Computed values

V4CN3 (Pmmm) | PBE (remark: doubtful: it includes the strain energy of another functional's geometry) | E_form -0.87 eV per atom
Al₂LuScS₆ (P2₁/c, #14) | SevenNet-0 (machine-learned potential) | E_form -1.39 eV per atom
In4PBi3 (Amm2) | MACE-MPA-0 (machine-learned potential) | E_form 0.05 eV per atom
Sr2BiNbO6 (P4/mmm) | r2SCAN | E_form -2.46 eV per atom
WTiO₅ (Amm2, #38) | PBE (remark: doubtful: it includes the strain energy of another functional's geometry) | E_form -2.40 eV per atom
LiGaS₂ (lithium gallium sulfide) (Amm2, #38) | PET-MAD-S 1.6 (machine-learned potential) | E_form -1.11 eV per atom
CsSr2AsCl2 (P-6m2) | PBE | E_form -1.70 eV per atom
MoReTa₂Se₈ (P3m1, #156) | PBE+D3(BJ) | E_form -0.60 eV per atom